Within r2SCAN, Lu7ZrNiCuGe6 (P-1) is found to have a magnetic moment of 0.00 μ_B/atom. Within r2SCAN, Sc2B3C (#51) is found to have a magnetic moment of 0.00 μ_B/atom. Mg5Bi7Te16 (#160) was studied in r2SCAN+rVV10, where its magnetic moment equals 0.00 μ_B/atom. Within r2SCAN, TaTi3C4 (#12) is found to have a magnetic moment of 0.00 μ_B/atom.